gallium arsenide (GaAs), Ga-site B complexed with interstitial H, charge 0, C3v symmetry, local vibrational mode: the 4th highest of 4 by DFT (r2SCAN) -> harmonic wavenumber 494 cm-1, harmonic wavenumber (D in place of the defect's H) 477 cm-1, harmonic wavenumber (¹⁰B in place of ¹¹B at the defect's B) 515 cm-1
bulk ZrF₄ crystal (C2/c), etch reaction ZrF4(s) + HBr(g) → ZrF3Br(g) + HF(g) by HSE06-D3(BJ)//r2SCAN+rVV10 (remark: only r2SCAN+rVV10 has a lab check's verdict) -> overall reaction energy per atom removed 2.41 eV
a-InGaZnO (In:Ga:Zn = 1:1:4), O atom (bonded to 1 Ga and 3 Zn; 2.90 Å from the defect) at an O vacancy holding one H (charge -1; as H on metal; the missing O was bonded to 4 Zn; nearest metals Zn at 1.9 Å, Zn at 2.1 Å, Zn at 2.1 Å, Zn at 2.8 Å and Zn at 3.0 Å) by LAK on r2SCAN geometries (remark: such values missed their lab check; a learned potential made the glass; it may ionize in a larger cell; metals trap two of the electrons, and in HSE06 such forms are almost never as stable as charge +1) -> quadrupole coupling C_Q of ¹⁷O 2.11 MHz
a-InGaZnO (In:Ga:Zn = 1:1:2), Zn atom (bonded to 5 O; 2.87 Å from the defect) at interstitial H (charge +1; as a hydroxyl; nearest metals Zn at 2.3 Å, Ga at 2.4 Å, Ga at 2.7 Å, Zn at 2.9 Å and Zn at 3.1 Å) by DFT (r2SCAN) (remark: not checked against measurements; a learned potential made the glass; includes a lasting rearrangement of the glass; without the cell's charged background, about 0.2 eV higher per unit of positive charge; with the core hole its sign may differ) -> initial-state Zn 1s binding-energy shift (relative to its element's mean in the defect-free film) 0.06 eV, initial-state Zn 1s binding-energy shift (relative to the same atom without the defect) 0.25 eV
w-GaN:Y with Y at 41.7% of cation sites, stress-free, one Ga₂₈Y₂₀N₄₈ SQS, most favourable unconstrained ferroelectric reversal path identified in a cell of 48 f.u. by DFT (LDA) (remark: not checked against measurements) -> switching barrier 46.2 meV per formula unit
reaction in which H₂O₂ in water oxidizes the silicon–germanium bond of the SiGe model cluster SiH₂(OH)-Ge(SiH₃)₃, stepwise oxidation mechanism, 3 additional explicit waters, etchant concentration 1 mol/L by LC-ωPBE-D3(BJ)/SMD//B3LYP-D4 (remark: this method missed its lab check; in ωB97M-V/SMD it lies below a neighboring minimum, so is no barrier from that side) -> Gibbs energy of the first transition state relative to the separated reactants (Si-O forms and H transfer, 25 °C) 73.0 kJ/mol, Gibbs energy of the second transition state relative to the separated reactants (2 H transfers, 25 °C) 70.8 kJ/mol
monoclinic HfO₂ (P21/c) in which yttrium takes 6.25% of the metal sites by successively filling neighboring metal planes normal to the polar phase's c axis and is compensated by vacancies at 1.56% of the oxygen positions, Hf₃₀Y₂O₆₃ cell at its equilibrium lattice parameters by DFT (PBEsol) -> mean static permittivity (at fixed strain) 18.0, lowest principal static permittivity (at fixed strain) 15.1, middle principal static permittivity (at fixed strain) 18.4, highest principal static permittivity (at fixed strain) 20.3
aluminum nitride (AlN), Al-site Be complexed with an Al vacancy defect, net spin moment: 2 μB for charge +2, 1 μB for charge +1 by DD-r2SCAN (remark: the same atoms are lower as another defect; such barriers missed their lab check, and real ones can be far lower) -> classical capture barrier from the configuration-coordinate curves (hole capture at charge +1) 0.11 eV, Marcus capture barrier (hole capture at charge +1) 0.11 eV
charge-compensated Y/Sc co-doped polar orthorhombic ZrO₂ (Pca2_1) with Y on 6.25% and Sc on 6.25% of cation sites and vacancies on 3.12% of O sites, cell relaxed to zero stress, single Zr₂₈Y₂Sc₂O₆₂ SQS, all units switched together through Pbcm, oxygen penetrating the cation planes by DFT (LDA) (remark: the same calculation in r2SCAN+rVV10 missed its lab check; a more distorted form of the stress-free polar phase is lower; real films switch at far lower fields) -> intrinsic coercive field from the path's steepest slope (forward) 17.1 MV/cm, intrinsic coercive field from the path's steepest slope (backward) 17.7 MV/cm
one Pt atom on free-standing pristine monolayer 1T-PtS2 by RPBE on r2SCAN+rVV10 geometries (remark: the same calculation in r2SCAN+rVV10 missed its lab check) -> binding energy (at its deepest site, against the free atom, positive if bound) 2.52 eV, energy relative to the free atom (at the transition state for passing through) 0.66 eV
amorphous InGaZnO4, O atom (bonded to 2 Ga and 1 Zn; 3.83 Å from the defect) at an O vacancy holding one H (charge -1; as H on metal; the missing O was bonded to 2 Ga and 1 Zn; nearest metals Ga at 1.6 Å, Zn at 1.6 Å, Ga at 1.9 Å, Zn at 3.6 Å and Ga at 3.8 Å) by DFT (r2SCAN) (remark: not checked against measurements; a learned potential made the glass; metals trap two of the electrons, and in HSE06 such forms are almost never as stable as charge +1; includes a lasting rearrangement of the glass; without the cell's charged background, about 0.2 eV higher per unit of positive charge; with the core hole its sign may differ) -> initial-state O 1s binding-energy shift (relative to its element's mean in the defect-free film) 0.56 eV, initial-state O 1s binding-energy shift (relative to the same atom without the defect) -0.13 eV
low-cristobalite SiO₂ (101) facet terminated by single silanols at 4.9/nm², S atom (in CH3O3S; bonded to 3 O and C) of the adsorbed product of the step OH* + MeSO3H → O3SMe* + H2O, adsorption density 0.61 nm⁻² by HSE06 ΔSCF on r2SCAN+rVV10 geometries (remark: its lab check passed, but had no case like this; the product may have lower forms) -> core-level S 2p3/2 binding energy (from the vacuum level of the adsorbate-free surface, calibrated to one measured line) 175.04 eV
silicon dangling bond back-bonded to one silicon and two germanium atoms near the interface of HfO₂/SiO₂ on Si₀.₇₅Ge₀.₂₅(001) biaxially strained to match silicon, 0.6 Å into the Si0.75Ge0.25 from interface 4, the lower (001) face of Si0.75Ge0.25 against SiO2, total charge 0, reaction: Si• + H2 → Si-H + H by DFT (r2SCAN) (remark: one path at one site in one model; the released atom ends up bonded, not free; an end point may not be fully relaxed; the same calculation in HSE06 missed its lab check) -> forward barrier 0.99 eV
one O atom filling a monovacancy 4.7 Å beneath the Al(111) surface, oxygen relaxes away from the ideal site by BEEF-vdW on rescaled rev-vdW-DF2 geometries (remark: the same calculation in rev-vdW-DF2 missed its lab check on pure metals) -> substitution energy (O taken from gaseous H2O minus H2, Al returned to solid Al) -0.40 eV
surface reaction cyclo[CCCH₂CH₂CCHCH₂CH](ads) → cyclo[CCCH₂CHCCHCH₂CH](ads) + H(ads) on Ir(111) by RPBE//rev-vdW-DF2 (remark: not checked against measurements) -> reaction energy (each species adsorbed separately) 0.18 eV
protonation of adsorbed acac by N₂H₄* to form Hacac* and NH₂NH* on Ru(0001), Hacac: acetylacetone (enol), acac: acetylacetonate by harmonic transition-state theory on optB88-vdW//rev-vdW-DF2 (remark: the same calculation in rev-vdW-DF2 missed its lab check on barriers; close to its periodic image, so may depend on the cell's size) -> log10 of the backward rate constant in s⁻¹ (300 °C, per site at unit coverages) 11.1